DFT results

[DFT (PBE)] SnGe3O8 [C2/m], +0.5% biaxial strain in the (001) plane: total energy per atom referenced to zero strain = 0.467 meV per atom, ⟨σ∥⟩ (tension positive) = 1.620 GPa
[DFT (PBEsol)] HfZrTiSiO8 [P2], +2% biaxial strain in the (100) plane: total energy per atom referenced to zero strain = 6.341 meV per atom, ⟨σ∥⟩ (tension positive) = 4.430 GPa
[PBE+D3(BJ)] BiSb7Te12 [R3m], +2% biaxial strain in the (0001) plane, other dimensions held: total energy per atom referenced to zero strain = 7.582 meV per atom, ⟨σ∥⟩ (tension positive) = 1.843 GPa
[rSCAN] MoSeTe, isolated sheet, in-plane uniaxial ε = +0.75%, ⊥ shortest lattice translation: total energy per atom referenced to zero strain = 0.483 meV per atom, 2D uniaxial stress σ (positive in tension) = 0.704 N/m
[PBE+D3] K5RbS6 [Amm2], -4.5% biaxial strain in the (100) plane, other dimensions held: total energy per atom referenced to zero strain = 23.68 meV per atom, ⟨σ∥⟩ (tension positive) = -2.977 GPa
[DFT (PBE)] w-BN [P63mc], -1% biaxial strain in the (10-10) plane: total energy per atom referenced to zero strain = 3.832 meV per atom, ⟨σ∥⟩ (tension positive) = -10.48 GPa
[PBE+D3(BJ)] orthorhombic bismuth selenoiodide [No. 62], +1.6% [010] uniaxial strain, lateral dimensions fixed: total energy per atom referenced to zero strain = 1.277 meV per atom, uniaxial stress (tension positive) = 0.811 GPa
[PBE+D3(BJ)] monoclinic Nb2W2Se7Te [No. 8], +3% biaxial strain parallel to (100): total energy per atom referenced to zero strain = 21.49 meV per atom, ⟨σ∥⟩ (tension positive) = 5.385 GPa
[BLYP] CdSiMoO6 [P312], +3.6% uniaxial strain along [1-100]: total energy per atom referenced to zero strain = 7.901 meV per atom, uniaxial stress (tension positive) = 5.754 GPa
[DFT (PBEsol)] CdSnO3 [C2/m], +2.4% biaxial strain in the (100) plane: total energy per atom referenced to zero strain = 6.244 meV per atom, ⟨σ∥⟩ (tension positive) = 3.098 GPa
[DFT (PBEsol)] tetragonal ordered Ge2.5Si0.5N4 [No. 82], +2.4% biaxial strain parallel to (001): total energy per atom referenced to zero strain = 10.44 meV per atom, ⟨σ∥⟩ (tension positive) = 6.543 GPa
[MACE-MPA-0 (machine-learned potential)] hexagonal Sc2In [No. 194], +1% biaxial strain parallel to (11-20): total energy per atom referenced to zero strain = 1.749 meV per atom, ⟨σ∥⟩ (tension positive) = 1.178 GPa
[MACE-MPA-0 (machine-learned potential)] WTaTe4, isolated sheet, biaxial strain ε∥ = +1.5%: total energy per atom referenced to zero strain = 4.621 meV per atom, mean normal membrane stress (tension positive) = 1.239 N/m
[PET-MAD-S 1.6 (machine-learned potential)] monoclinic NbTi3O8 [No. 12], -1.2% biaxial strain parallel to (100): total energy per atom referenced to zero strain = 2.498 meV per atom, ⟨σ∥⟩ (tension positive) = -3.120 GPa
[GFN1-xTB (tight binding)] zinc-blende GaAs [F-43m], +4.5% shear strain between [110] and [001]: total energy per atom referenced to zero strain = 5.340 meV per atom, shear stress = 1.630 GPa
[PET-OMat-S (machine-learned potential)] cubic hafnium silicate [No. 216], uniaxial strain ε = -1.2% along [111]: total energy per atom referenced to zero strain = 0.781 meV per atom, uniaxial stress (tension positive) = -0.909 GPa